Compound & Space group & System & Method & Result \\
\hline
hexagonal AuRhO2 (gold rhodium oxide) & P63/mmc & temperature: 300 & r2SCAN & lattice thermal conductivity in its best direction at 300 K by the Boltzmann equation in r2SCAN 79.59 W/(m K); lattice thermal conductivity in its worst direction at 300 K by the Boltzmann equation in r2SCAN 62.89 W/(m K); ratio of the best direction's lattice thermal conductivity to the worst's at 300 K by the Boltzmann equation in r2SCAN 1.27; mean lattice thermal conductivity with one isotope of each element at 300 K by the Boltzmann equation in r2SCAN 74.12 W/(m K); mean width of the phonons, as a share of their frequency, at 300 K by the Boltzmann equation in r2SCAN 0.4 %; share of the lattice thermal conductivity that is tunnelling between modes at 300 K by the Boltzmann equation in r2SCAN 0.0 % \\
tetragonal PrHoO2Te & I4mm & temperature: 300 & r2SCAN & lattice thermal conductivity in its best direction at 300 K by the Boltzmann equation in r2SCAN 6.17 W/(m K); mean lattice thermal conductivity with one isotope of each element at 300 K by the Boltzmann equation in r2SCAN 4.71 W/(m K); share of the heat-carrying phonons' scattering that is by four-phonon collisions at 300 K by the Boltzmann equation in r2SCAN 12 %; free path beyond which half of the heat is carried at 300 K by the Boltzmann equation in r2SCAN 7.1 nm \\
BaTe3 & P-421m & temperature: 300 & r2SCAN+rVV10 & lattice thermal conductivity in its best direction at 300 K by the Boltzmann equation in r2SCAN 0.96 W/(m K); lattice thermal conductivity in its worst direction at 300 K by the Boltzmann equation in r2SCAN 0.77 W/(m K); ratio of the best direction's lattice thermal conductivity to the worst's at 300 K by the Boltzmann equation in r2SCAN 1.25; mean lattice thermal conductivity with one isotope of each element at 300 K by the Boltzmann equation in r2SCAN 0.84 W/(m K); mean width of the phonons, as a share of their frequency, at 300 K by the Boltzmann equation in r2SCAN 2.8 %; share of the lattice thermal conductivity that is tunnelling between modes at 300 K by the Boltzmann equation in r2SCAN 10 % \\
colquiriite LiCaAlF6 & - & temperature: 300 & r2SCAN & lattice thermal conductivity in its best direction at 300 K by the Boltzmann equation in r2SCAN 5.03 W/(m K); lattice thermal conductivity in its worst direction at 300 K by the Boltzmann equation in r2SCAN 4.59 W/(m K); ratio of the best direction's lattice thermal conductivity to the worst's at 300 K by the Boltzmann equation in r2SCAN 1.09; mean lattice thermal conductivity with one isotope of each element at 300 K by the Boltzmann equation in r2SCAN 4.74 W/(m K); mean width of the phonons, as a share of their frequency, at 300 K by the Boltzmann equation in r2SCAN 3.7 %; share of the lattice thermal conductivity that is tunnelling between modes at 300 K by the Boltzmann equation in r2SCAN 14 % \\